Computed values

| Compound | Space group | Case | Functional | Result |
|---|---|---|---|---|
| Sn2PbSi | Pmm2, No. 25 | +1.5% uniaxial deformation along [010] | PBE+D3 | density of states within about 0.2 eV of the Fermi energy 0.093 states/eV per atom |
| SbVSe4 | - | freestanding sheet, uniaxial ΔL/L0 = +0.8% along the in-plane direction orthogonal to a shortest lattice vector | DFT (PBE) | density of states within about 0.2 eV of the Fermi energy 0.569 states/eV per atom; maximum site-projected spin moment 0.867 μB |